DFT results

Within r2SCAN+rVV10, C9H7ClN2 (P-1) is found to have a Vzz(Cl) of 33.6 ×10²¹ V/m², a quadrupole asymmetry parameter for chlorine of 0.20, a magnitude of e²qQ/h at the Cl site of 66.4 MHz and a maximum chlorine nuclear quadrupole resonance (NQR) frequency of 33.4 MHz.
Sr₂CaAg (Cmcm, orthorhombic) was studied in DFT-r2SCAN, where its Vzz(Sr) equals 1.13 ×10²¹ V/m², its quadrupole asymmetry parameter for strontium equals 0.15, its magnitude of e²qQ/h at the Sr site equals 8.32 MHz, its maximum strontium nuclear quadrupole resonance (NQR) frequency equals 1.38 MHz, its Vzz(Ca) equals 1.34 ×10²¹ V/m² and its quadrupole asymmetry parameter for calcium equals 0.36.
YPt5Ge2 (Immm) was studied in DFT-r2SCAN, where its Vzz(Y) equals 6.38 ×10²¹ V/m², its quadrupole asymmetry parameter for yttrium equals 0.03, its Vzz(Ge) equals 9.64 ×10²¹ V/m², its quadrupole asymmetry parameter for germanium equals 0.38, its magnitude of e²qQ/h at the Ge site equals 45.7 MHz and its maximum germanium nuclear quadrupole resonance (NQR) frequency equals 7.52 MHz.
KHgScBr₆ (P3̄1c, trigonal) was studied in r2SCAN+rVV10, where its Vzz(K) equals -0.27 ×10²¹ V/m², its quadrupole asymmetry parameter for potassium equals 0.00, its magnitude of e²qQ/h at the K site equals 0.401 MHz, its maximum potassium nuclear quadrupole resonance (NQR) frequency equals 0.200 MHz, its Vzz(Sc) equals -0.33 ×10²¹ V/m² and its quadrupole asymmetry parameter for scandium equals 0.00.
Within DFT-r2SCAN, Li2PbGeS4 (I-42m) is found to have a Vzz(Li) of 0.184 ×10²¹ V/m², a quadrupole asymmetry parameter for lithium of 0.00, a magnitude of e²qQ/h at the Li site of 0.178 MHz, a maximum lithium nuclear quadrupole resonance (NQR) frequency of 0.089 MHz, a Vzz(Pb) of 2.07 ×10²¹ V/m² and a quadrupole asymmetry parameter for lead of 0.00.
Within DFT-r2SCAN, ScNiZn₃ (Pm3̄m, cubic) is found to have a Vzz(Sc) of 3.10 ×10²¹ V/m², a quadrupole asymmetry parameter for scandium of 0.00, a magnitude of e²qQ/h at the Sc site of 16.5 MHz, a maximum scandium nuclear quadrupole resonance (NQR) frequency of 3.54 MHz, a Vzz(Ni) of -0.88 ×10²¹ V/m² and a quadrupole asymmetry parameter for nickel of 0.00.
BaSr₂I₆ (C2/m, monoclinic) was studied in r2SCAN+rVV10, where its Vzz(Ba) equals 4.27 ×10²¹ V/m², its quadrupole asymmetry parameter for barium equals 0.53, its magnitude of e²qQ/h at the Ba site equals 24.4 MHz, its maximum barium nuclear quadrupole resonance (NQR) frequency equals 12.7 MHz, its Vzz(Sr) equals 1.67 ×10²¹ V/m² and its quadrupole asymmetry parameter for strontium equals 0.06.
Within DFT-r2SCAN, RaCa₂MgSi₂O₈ (P3̄, trigonal) is found to have a Vzz(Ra) of -23.3 ×10²¹ V/m², a quadrupole asymmetry parameter for radium of 0.00, a Vzz(Ca) of -0.40 ×10²¹ V/m², a quadrupole asymmetry parameter for calcium of 0.00, a magnitude of e²qQ/h at the Ca site of 0.398 MHz and a maximum calcium nuclear quadrupole resonance (NQR) frequency of 0.085 MHz.
LiTiF5 (C2/c) was studied in DFT-r2SCAN, where its Vzz(Li) equals -0.11 ×10²¹ V/m², its quadrupole asymmetry parameter for lithium equals 0.38, its magnitude of e²qQ/h at the Li site equals 0.106 MHz, its maximum lithium nuclear quadrupole resonance (NQR) frequency equals 0.054 MHz, its Vzz(Ti) equals 8.25 ×10²¹ V/m² and its quadrupole asymmetry parameter for titanium equals 0.08.
Within r2SCAN+rVV10, Na₂MgTe₂ (Ibam, orthorhombic) is found to have a Vzz(Na) of -0.68 ×10²¹ V/m², a quadrupole asymmetry parameter for sodium of 0.42, a magnitude of e²qQ/h at the Na site of 1.70 MHz, a maximum sodium nuclear quadrupole resonance (NQR) frequency of 0.876 MHz, a Vzz(Mg) of 0.50 ×10²¹ V/m² and a quadrupole asymmetry parameter for magnesium of 0.35.
Within DFT-r2SCAN, RbMgSn (C2/m, monoclinic) is found to have a Vzz(Rb) of -1.37 ×10²¹ V/m², a quadrupole asymmetry parameter for rubidium of 0.84, a magnitude of e²qQ/h at the Rb site of 4.43 MHz, a maximum rubidium nuclear quadrupole resonance (NQR) frequency of 2.46 MHz, a Vzz(Mg) of 1.79 ×10²¹ V/m² and a quadrupole asymmetry parameter for magnesium of 0.45.
Mg₂Pd₂Al (C2/c, monoclinic) was studied in DFT-r2SCAN, where its Vzz(Mg) equals 1.23 ×10²¹ V/m², its quadrupole asymmetry parameter for magnesium equals 0.69, its magnitude of e²qQ/h at the Mg site equals 5.91 MHz, its maximum magnesium nuclear quadrupole resonance (NQR) frequency equals 1.64 MHz, its Vzz(Pd) equals -12.8 ×10²¹ V/m² and its quadrupole asymmetry parameter for palladium equals 0.22.
La₂Au₄Zn₅ (Fmmm, orthorhombic) was studied in DFT-r2SCAN, where its Vzz(La) equals 14.4 ×10²¹ V/m², its quadrupole asymmetry parameter for lanthanum equals 0.18, its magnitude of e²qQ/h at the La site equals 71.7 MHz and its maximum lanthanum nuclear quadrupole resonance (NQR) frequency equals 15.3 MHz.
Within DFT-r2SCAN, YbNi₄Au (F4̄3m, cubic) is found to have a Vzz(Yb) of 0.00 ×10²¹ V/m², a Vzz(Ni) of 0.47 ×10²¹ V/m², a quadrupole asymmetry parameter for nickel of 0.00, a magnitude of e²qQ/h at the Ni site of 1.82 MHz, a maximum nickel nuclear quadrupole resonance (NQR) frequency of 0.912 MHz and a Vzz(Au) of 0.00 ×10²¹ V/m².
Within DFT-r2SCAN, SrB₂S₄ (Cc, monoclinic) is found to have a Vzz(Sr) of -3.83 ×10²¹ V/m², a quadrupole asymmetry parameter for strontium of 0.40, a magnitude of e²qQ/h at the Sr site of 28.2 MHz and a maximum strontium nuclear quadrupole resonance (NQR) frequency of 4.64 MHz.
LaYNi₂Ge₂ (P3̄m1, trigonal) was studied in DFT-r2SCAN, where its Vzz(Ni) equals 3.10 ×10²¹ V/m², its quadrupole asymmetry parameter for nickel equals 0.00, its magnitude of e²qQ/h at the Ni site equals 12.1 MHz, its maximum nickel nuclear quadrupole resonance (NQR) frequency equals 6.07 MHz, its Vzz(Ge) equals 3.47 ×10²¹ V/m² and its quadrupole asymmetry parameter for germanium equals 0.00.